Compound  Symmetry  System  Functional  Remark  Result
the gas-phase reaction [LaMe3]2 → 2 LaMe3  -  -  a collision-limit estimate on PBE0-D3(BJ)  not checked against measurements  upper bound on log10(k∞/s⁻¹) at 200 °C -4.6; upper bound on log10(k∞/s⁻¹) at 300 °C -0.4; upper bound on log10(k∞/s⁻¹) at 400 °C 2.5
amorphous Ga-Zn oxide (Ga:Zn = 1:5)  -  O atom (of a hydroxyl; neighbours Zn at 1.92 Å (which has 4 O), Zn at 1.95 Å (4 O); H at 0.991 Å; 0.99 Å from the defect) at interstitial H (charge +1; as a hydroxyl; nearest metals Zn at 2.5 Å, Zn at 2.5 Å, Zn at 2.6 Å, Zn at 2.8 Å and Zn at 2.9 Å)  r²SCAN  such values missed their lab check; a learned potential made the glass; includes a lasting rearrangement of the glass  ¹⁷O NMR quadrupolar coupling parameter C_Q -5.46 MHz; quadrupolar asymmetry 0.72
monoclinic HfO2  P21/c  Lu on Hf's site next to S on O's site, charge 0, spin 1/2, on the O site with 3 Hf at a mean 2.08 Å, about C1 symmetry, nucleus: O with 2 Hf at 2.02 to 2.08 Å and 1 Lu at 2.17 Å, 3.06 Å from the atom with the most spin  r2SCAN on HSE06 geometries  this charge is never the stable one; in a test radical the isotropic part was over 25% off the all-electron value  isotropic hyperfine interaction with the oxygen-17 nucleus -7.19 MHz; A<sub>dip</sub>(¹⁷O) (A∥ = A<sub>iso</sub> + 2A_dip) -3.38 MHz
the gas-phase dissociative electron attachment e⁻ + Sn(OEt)4 → Sn(OEt)3 + OEt⁻  -  -  ωB97M-V//ωB97X-D3(BJ)  not checked against measurements  thermodynamic energy threshold E<sub>thr</sub> at 0 K 1.62 eV
amorphous In-Ga-Zn-O (In:Ga:Zn = 1:3:2)  -  Ga atom (neighbours O at 1.81, 1.86, 1.87 and 1.90 Å; nearest metal Ga at 3.09 Å), defect-free quenched configuration #6  r²SCAN  not checked against measurements; a learned potential made the glass  Ga 1s XPS binding energy shift (initial-state approximation) referenced to the mean of all Ga sites in the defect-free film -0.08 eV
gas-phase abstraction Ru(acac)3 + H → Ru(CH3C(O)CHC(CH2)O)(acac)2 + H2  -  acac: acetylacetonate  ωB97X-D3(BJ)  -  ΔS<sub>act</sub> at 298 K and 1 bar (triplet PES, separated reactants as reference) -96.2 J/(mol K); change in zero-point energy on going from the free reactants to the triplet transition state -7.5 kJ mol⁻¹
the aqueous cleavage of the Si-Br bond of Si(SiH3)3-Br (a cluster model of silicon after a halogen's etch) by water  -  4 further explicit waters, in pure water, associative path  r2SCAN-D4/SMD//B3LYP-D4  this method missed its lab check  G<sub>rel</sub> of the reactant complex (RC) at 25 °C, with the infinitely separated reactants set to zero 26.6 kJ mol⁻¹; Gibbs free energy of the intermediate (adduct) relative to the separated reactants at 25 °C 13.4 kJ mol⁻¹; product-complex free energy at 25 °C, referenced to the free reactants -17.9 kJ mol⁻¹
antipolar orthorhombic (Pbca) ZrO2 with Sc on 9.38% of the cation sites and V on 9.38% of the cation sites  -  stress-free, one quasi-random Zr26Sc3V3O64 cell  HSE06 on r2SCAN+rVV10 geometries  not checked against measurements  highest occupied level relative to that of the polar Pca2_1 phase, aligned at the anions -0.04 eV; conduction band minimum relative to that of the polar Pca21 phase (aligned at the anions) -0.04 eV
ZrN  Fm-3m  V_N–O complex, O coordinated by 6 Zr, vacancy formation energy included, O from H<sub>2</sub>O releasing H<sub>2</sub>, removed N referenced to elemental N  RPBE on rescaled r2SCAN geometries  not checked against measurements  heat of solution without zero-point correction 0.94 eV; solution energy with zero-point vibrational energy (ZPVE) evaluated at the r2SCAN level 0.72 eV
reaction H2* → 2 H* on Si-terminated tetragonal WSi2(112) precovered with 4.8 CH per nm²  -  lateral cell area: 1.24 nm²  r2SCAN+rVV10//rev-vdW-DF2  the same calculation in rev-vdW-DF2 missed its lab check on clean surfaces' barriers; the surface itself rearranges; it binds differently on the clean surface  ΔE<sub>TS</sub> relative to the clean surface (gas-phase reference for both) 0.02 eV
amorphous In-Ga-Zn-O (In:Ga:Zn = 1:2:1)  -  O atom (bonded to 2 In and 2 Ga at 1.89 to 2.34 Å), defect-free quenched configuration #6  LAK on r2SCAN geometries  such values missed their lab check; a learned potential made the glass  ¹⁷O NMR quadrupolar coupling parameter C_Q -2.60 MHz
hydrogen loss from adsorbed CH<sub>3</sub>NH<sub>2</sub> (CH<sub>3</sub>NH<sub>2</sub>* → CH<sub>3</sub>NH* + H*) on the Mo/Si-terminated (110) slab of tetragonal MoSi<sub>2</sub>  -  -  RPBE//rev-vdW-DF2  -  E<sub>TS</sub> − E<sub>IS</sub>, with the adsorbed reactant as initial state 1.52 eV; apparent activation energy relative to the gas-phase reactant 0.83 eV
a layer of atomic N on the Pt(111) surface  -  10.6 N atoms/nm²  rev-vdW-DF2  this method missed its lab check on pure metals; metastable, as a structure with two adatoms bonded lies lower  mean adsorption energy per N atom, N taken from gaseous NH<sub>3</sub> minus 3/2 H<sub>2</sub>, negative if exothermic 1.91 eV
[Ta(C<sub>5</sub>H<sub>9</sub>NO<sub>2</sub>)(OH)<sub>5</sub>]⁰(aq)  -  octahedral, singlet, ligand bound by 1 carboxyl O, protonated at amine N; ligand, in any protonation state: L-prolinate  B3LYP-D4/C-PCM with no outer waters  -  tantalum–carboxyl oxygen bond length 2.213 angstrom; shortest Ta–O(hydroxo) bond distance 1.951 angstrom; longest Ta–OH bond length 2.006 angstrom
Y-substituted SrZrO<sub>3</sub> perovskite (2 Y replacing Zr, 1 O vacancy, 8-f.u. cell)  -  Pm-symmetry configuration, lowest in energy of those found, stress σ = 0  DD-PBE0 on r2SCAN+rVV10 geometries  not checked against measurements  calculated VBM–CBM gap 4.76 eV
BePd<sub>3</sub>  Cmcm  single-crystalline, (011) top surface, in-plane current with I ⟂ [100], specularity parameter p = 0 at all surfaces  r2SCAN + a Boltzmann size-effect model  not checked against measurements; its bulk resistivity comes from a calculation that missed its lab check  resistivity at 295 K for a film thickness of 5 nm 14.5 μΩ·cm; resistivity at 295 K for a film thickness of 10 nm 10.9 μΩ·cm; resistivity at 295 K for a film thickness of 20 nm 8.74 μΩ·cm
an extra Sr atom in organosilicate glass (SiCOH) with one methyl group to three Si  -  charge +2, Fermi level at mid-gap, mean over cells' lowest sites  r²SCAN  not checked against measurements; the glass is a bond-switching model  incorporation energy with respect to bulk Sr -1.63 eV; incorporation energy relative to an isolated Sr atom -3.46 eV
zincblende GaAs  F-43m  diffusion of the Zn<sub>Ga</sub>-V<sub>Ga</sub> complex, path: the lowest for long-range travel, charge -4  r²SCAN  the pair may not be bound; a rival form or path lies close; this method missed its lab check  minimum eigenvalue of ΔP<sub>ij</sub> = P<sub>ij</sub>(saddle) − ⟨P<sub>ij</sub>(ground state)⟩, averaged over orientations, P being the elastic dipole tensor (positive for expansion) -4.2 eV; middle principal value of the elastic dipole difference between the transition state and the orientational average of the ground state, positive for expansion -0.1 eV; largest principal value of the saddle-point elastic dipole tensor relative to the orientationally averaged ground-state dipole tensor (positive for lattice expansion) 4.8 eV
ZrO<sub>2</sub>:Al (tetragonal P42/nmc, 6.25 cat.% Al, compensating V_O at 1.56% of O sites, dopants sequentially filling adjacent cation planes ⊥ polar-phase c axis)  -  relaxed lattice, Zr<sub>30</sub>Al<sub>2</sub>O<sub>63</sub> simulation cell  HSE  the same calculation in r2SCAN+rVV10 missed its lab check  mean static relative permittivity at constant strain 42.7; minimum principal static dielectric constant (clamped, constant strain) 19.4; ε<sub>2</sub>^S (static, ε<sub>1</sub>^S ≤ ε<sub>2</sub>^S ≤ ε<sub>3</sub>^S, principal values) 52.9; highest principal component of the static clamped-strain permittivity 55.9
P on N's site beside a vacancy of N in free-standing monolayer h-BN  -  -  r2SCAN+rVV10  the conduction band edge is a weakly bound state; such values missed their lab check  (+/0) defect level below the bottom of the conduction band 4.04 eV; (0/-) defect level below the bottom of the conduction band 1.72 eV
F on O's site in amorphous Ga-Zn oxide (Ga:Zn = 2:1)  -  at an O site originally bonded to Ga at 1.84 Å, Ga at 1.86 Å, Ga at 1.87 Å  r²SCAN  a learned potential made the glass; not checked against measurements; one site in one model  Fermi level, counted upwards from the conduction band minimum, at which the ion takes two electrons and parts into a neutral O vacancy and a distant ion (charge +1) 0.27 eV
Rh(CH<sub>2</sub>CHCH<sub>2</sub>)(CO)<sub>2</sub>* → Rh(CH<sub>2</sub>CCH<sub>2</sub>)(CO)<sub>2</sub>* + H* step on a RhSi(011) surface (MnP type, b < a < c) terminated by Si and precovered with 12.6 Si atoms per nm²  -  lateral cell area: 1.58 nm²  rev-vdW-DF2  this method missed its lab check on clean surfaces' barriers; the barrier may be too high, as the path starts above the reactants' lowest state; the search may have missed a lower arrangement of the layer  apparent activation energy relative to the gas-phase reactant 0.08 eV; ΔE<sub>TS</sub> relative to the clean surface (gas-phase reference for both) 1.10 eV
amorphous In-Ga-Zn-O (In:Ga:Zn = 10:1:1)  -  O atom (bonded to 3 In at 2.07 to 2.15 Å), defect-free quenched configuration #5  LAK on r2SCAN geometries  such values missed their lab check; a learned potential made the glass  ¹⁷O NMR quadrupolar coupling parameter C_Q 4.59 MHz
OH-covered amorphous SiO<sub>2</sub> (4.1 nm⁻²)  -  etch step (*O)3Si(OH) + HF(g) → (*O)2SiF(OH) + *OH (HF breaking the Si-O back bond, with a neighbouring group of the surface as the proton's relay), Si site with initial Si–O bond lengths of 1.60, 1.63, 1.64 and 1.64 Å, cell area 1.45 nm²  RPBE//r2SCAN+rVV10  not checked against measurements; one patch of a glass that a learned potential made; one site of one small amorphous model; the surface is metastable, as it has a lower form  reaction energy with the separated reactants as the zero of energy 0.32 eV; energy of reaction at the most stable site found, referenced to the separated reactants -1.27 eV